Computed values

[binary-encounter-Bethe (BEB) theory on G0W0 levels//ωB97X-D3(BJ)] gaseous AlF3(SMe2), name: (dimethyl sulfide)trifluoroaluminium (remark: not checked against measurements): total electron-impact ionization cross section at 100 eV = 14.6 Å², total electron-impact ionization cross section at 200 eV = 12.3 Å², total electron-impact ionization cross section at 500 eV = 7.56 Å², total electron-impact ionization cross section at 1000 eV = 4.67 Å²